DFT results

Q: What does r2SCAN+U give for the (201) surface of cavoite (CaV3O7) (outermost layer O (out of VO), subsurface O, CaO2, CaVO2, V (out of VO) and 2 O)?
A: The filled surface states above valence top is 0.39 eV, the empty surface states below conduction bottom is 0.43 eV and the tensile surface stress averaged over directions is 0.5 N/m.

Q: What does r2SCAN give for the (110) surface of cubic Be4TeO7 (space group F-43m) (outermost layer half a plane of Be2O4, subsurface Be2TeO3)?
A: The filled surface states above valence top is 0.64 eV and the tensile surface stress averaged over directions is -0.6 N/m.

Q: What does r2SCAN give for the (110) surface of pyrite-type ruthenium disulfide (outermost layer S, subsurface Ru2S2)?
A: The filled surface states above valence top is 0.42 eV, the empty surface states below conduction bottom is 0.28 eV and the tensile surface stress averaged over directions is 0.1 N/m.

Q: What does r2SCAN give for the (101) surface of tetragonal calcium manganese phosphide (CaMn2P2) (space group I4/mmm) (outermost layer P, subsurface Mn)?
A: The filled surface states above valence top is 0.22 eV and the tensile surface stress averaged over directions is 0.3 N/m.

Task: estimate the r2SCAN result for the (001) surface of SrMgP3O2N5 (space group P21/c) (ending in P over 2 N).
Answer: filled surface states above valence top 0.28 eV, empty surface states below conduction bottom 1.49 eV and tensile surface stress averaged over directions 0.9 N/m

Task: estimate the r2SCAN result for the (102) surface of orthorhombic barium strontium oxide (Ba2SrO3) (space group Fddd) (outermost layer BaSrO2, subsurface Ba2O2).
Answer: filled surface states above valence top 0.13 eV and tensile surface stress averaged over directions 1.0 N/m

Q: What does r2SCAN+U give for the (100) surface of monoclinic titanium vanadium oxide (Ti3V2O9) (space group C2/c) (outermost layer O, subsurface Ti)?
A: The filled surface states above valence top is 0.28 eV and the tensile surface stress averaged over directions is 2.4 N/m.

Q: What does r2SCAN give for the (01-12) surface of sulfoapatite Ba10(PO4)6S (outermost layer BaO (out of Ba3O), subsurface O, O (out of PO3), half a plane of Ba, PO2 (out of PO3), 2 Ba (out of Ba3O) and Ba)?
A: The filled surface states above valence top is 0.23 eV, the empty surface states below conduction bottom is 0.28 eV and the tensile surface stress averaged over directions is 0.2 N/m.

Task: estimate the r2SCAN+rVV10 result for the (100) surface of Ba3Zr2S7 (space group I4/mmm) (ending in Ba3Zr2S7 over Ba3Zr2S7).
Answer: filled surface states above valence top 0.44 eV and tensile surface stress averaged over directions 0.7 N/m

Q: What does r2SCAN give for the (10-10) surface of CsSb(PO4)2 (space group P-3) (ending in O (out of PO2) over PO (out of PO2) and O)?
A: The filled surface states above valence top is 0.26 eV, the empty surface states below conduction bottom is 0.36 eV and the tensile surface stress averaged over directions is 0.9 N/m.

Task: estimate the r2SCAN result for the (101) surface of La2HfO5 (space group Pnma) (ending in half a plane of O over Hf).
Answer: filled surface states above valence top 0.86 eV, empty surface states below conduction bottom 0.35 eV and tensile surface stress averaged over directions 1.7 N/m

Q: What does r2SCAN give for the (110) surface of clinopyroxene zinc metasilicate (space group C2/c) (outermost layer O, subsurface Zn)?
A: The filled surface states above valence top is 0.72 eV and the tensile surface stress averaged over directions is 1.8 N/m.

Task: estimate the r2SCAN result for the (102) surface of tetragonal GdBi2O4I (space group P4/mmm) (outermost layer O, subsurface O and GdBi2I).
Answer: filled surface states above valence top 0.69 eV and tensile surface stress averaged over directions 0.7 N/m

Q: What does r2SCAN+rVV10 give for the (-111) surface of triclinic C13H10CdFNO5 (space group P-1) (outermost layer O (out of C2O2), subsurface CHO (out of C2H5O2F), CH4OF (out of C2H5O2F), C2O (out of C2O2) and 2 C)?
A: The filled surface states above valence top is 0.81 eV and the tensile surface stress averaged over directions is 0.0 N/m.

Task: estimate the r2SCAN+U result for the (0001) surface of trigonal Sr3MnSi2O8 (space group P-3m1) (outermost layer O, subsurface half a plane of Sr and Si).
Answer: filled surface states above valence top 0.53 eV, empty surface states below conduction bottom 0.71 eV and tensile surface stress averaged over directions 0.6 N/m

Task: estimate the r2SCAN result for the (10-1) surface of monoclinic Gd2GeO5 (space group P21/c) (outermost layer O, subsurface O and O).
Answer: filled surface states above valence top 0.18 eV and tensile surface stress averaged over directions 2.2 N/m

Q: What does r2SCAN give for the (100) surface of tetragonal lithium calcium germanate (space group I-42m) (outermost layer 2 O, subsurface Li2CaGe)?
A: The filled surface states above valence top is 0.70 eV, the empty surface states below conduction bottom is 0.18 eV and the tensile surface stress averaged over directions is 0.4 N/m.

Q: What does r2SCAN give for the (10-11) surface of rhombohedral rubidium hexafluoroantimonate (space group R-3) (outermost layer half a plane of Rb, subsurface F)?
A: The filled surface states above valence top is 0.13 eV and the tensile surface stress averaged over directions is -0.2 N/m.

Task: estimate the r2SCAN result for the (10-10) surface of hexagonal potassium pyrophosphate (space group P63/mmc) (outermost layer 2 K (out of K2P2O), subsurface 2 O, P2O (out of K2P2O) and 4 O).
Answer: filled surface states above valence top 0.23 eV and tensile surface stress averaged over directions 0.8 N/m

Task: estimate the r2SCAN result for the (111) surface of thortveitite (scandium disilicate) (outermost layer O, subsurface ScO).
Answer: filled surface states above valence top 0.46 eV and tensile surface stress averaged over directions 0.4 N/m

Task: estimate the r2SCAN result for the (10-14) surface of rhombohedral lithium hexafluorotantalate (space group R-3) (outermost layer half a plane of F, subsurface half a plane of F and LiTaF2).
Answer: filled surface states above valence top 0.56 eV, empty surface states below conduction bottom 0.16 eV and tensile surface stress averaged over directions 0.1 N/m

Q: What does r2SCAN+U give for the (010) surface of orthorhombic nickel molybdate (space group Cmcm) (outermost layer 2 O, subsurface Mo)?
A: The filled surface states above valence top is 0.49 eV and the tensile surface stress averaged over directions is 1.1 N/m.

Task: estimate the r2SCAN result for the (11-1) surface of CaNbF6 (space group C2/m) (ending in F over CaNbF4).
Answer: filled surface states above valence top 0.37 eV and tensile surface stress averaged over directions 0.2 N/m

Q: What does r2SCAN give for the (110) surface of orthorhombic SnP4O11 (space group Cmce) (outermost layer O (out of PO2), subsurface PO (out of PO2) and PO2)?
A: The filled surface states above valence top is 0.11 eV, the empty surface states below conduction bottom is 1.34 eV and the tensile surface stress averaged over directions is 0.2 N/m.

Q: What does r2SCAN give for the (110) surface of orthorhombic cuprous oxide (space group Cmcm) (outermost layer Cu, subsurface O)?
A: The filled surface states above valence top is 0.19 eV and the tensile surface stress averaged over directions is -1.2 N/m.

Task: estimate the r2SCAN+rVV10 result for the (100) surface of tetragonal Ca4GeSe5 (space group I4) (outermost layer half a plane of GeSe, subsurface CaSe).
Answer: filled surface states above valence top 0.12 eV and tensile surface stress averaged over directions 0.4 N/m

Q: What does r2SCAN+rVV10 give for the (010) surface of monoclinic lithium niobium oxide (Li2Nb4O11) (space group C2/m) (outermost layer Li2Nb4O11, subsurface Li2Nb4O11)?
A: The filled surface states above valence top is 0.16 eV and the tensile surface stress averaged over directions is 0.5 N/m.

Task: estimate the r2SCAN+U result for the (110) surface of Mg2Ni3O8 (space group C2/m) (ending in O over O and Mg).
Answer: filled surface states above valence top 0.55 eV, empty surface states below conduction bottom 0.27 eV and tensile surface stress averaged over directions 1.2 N/m

Task: estimate the r2SCAN result for the (11-2) surface of monoclinic BaGe(AsO4)2 (space group C2/m) (outermost layer O, subsurface O, O, O and BaGeAs2).
Answer: filled surface states above valence top 0.41 eV and tensile surface stress averaged over directions 1.1 N/m

Q: What does r2SCAN give for the (001) surface of orthorhombic Ca2BN2F (space group Pnma) (outermost layer Ca, subsurface N)?
A: The filled surface states above valence top is 0.42 eV and the tensile surface stress averaged over directions is -0.8 N/m.

Task: estimate the r2SCAN result for the (110) surface of Y3Au3Sb4 (space group I-43d) (ending in half a plane of Sb over YAu).
Answer: filled surface states above valence top 0.28 eV, empty surface states below conduction bottom 0.22 eV and tensile surface stress averaged over directions 1.7 N/m

Q: What does r2SCAN give for the (100) surface of La2Ti2O7 (space group Cmc21) (ending in La2Ti2O7 over La2Ti2O7)?
A: The filled surface states above valence top is 0.29 eV and the tensile surface stress averaged over directions is 1.1 N/m.